Computed values

CrWN2 (R3m), (11-20)-oriented surface, slab thickness = 7.1 Å; GGA-PBEsol (remark: not the ground state; doubtful); surface energy per unit area 2.12 J/m^2
La3Ni2N3P2 (I4/mmm), (100)-oriented surface, slab thickness = 7.5 Å; HSE06 (remark: doubtful: it includes the strain energy of another functional's geometry); surface energy per unit area 1.42 J/m^2
BaRh2In (P63/mmc), (10-10)-oriented surface, slab thickness = 8.0 Å; BEEF-vdW (remark: doubtful: it includes the strain energy of another functional's geometry); surface energy per unit area 1.14 J/m^2
LaRhPdIn2 (P4/nmm), (100)-oriented surface, slab thickness = 9.1 Å; vdW-DF3-opt1 (remark: doubtful: it includes the strain energy of another functional's geometry); surface energy per unit area 1.01 J/m^2
BaMgS2 (Pmmn), (010) surface, 12.5 Å film; WC (remark: doubtful: it includes the strain energy of another functional's geometry); surface energy per unit area 0.53 J/m^2
BaPt2Al2 (P4/nmm), (100)-oriented surface, slab thickness = 6.6 Å; MS1 (remark: doubtful: it includes the strain energy of another functional's geometry); surface energy per unit area 0.89 J/m^2
Ru4NiSi5 (C2/m), (100) surface, 17.6 Å film; LDA (remark: doubtful: it includes the strain energy of another functional's geometry); surface energy per unit area 1.96 J/m^2
Ti6Ta2Mo (P-3), (11-20) surface, 7.8 Å film; GGA-PBEsol; surface energy per unit area 2.20 J/m^2
Y3Pd2Al (P4/mmm), (110)-oriented surface, slab thickness = 9.8 Å; GGA-PBEsol; surface energy per unit area 1.16 J/m^2
Pd4Au5 (I4/mmm), (110) surface, 12.0 Å film; EAM (force field); surface energy per unit area 1.24 J/m^2
V8Sn (I4/mmm), (101)-oriented surface, slab thickness = 8.6 Å; LDA (remark: doubtful: it includes the strain energy of another functional's geometry); surface energy per unit area 2.63 J/m^2
Ca3Sn (P63/m), (10-11)-oriented surface, slab thickness = 12.4 Å; HSE06 (remark: doubtful: it includes the strain energy of another functional's geometry); surface energy per unit area 0.77 J/m^2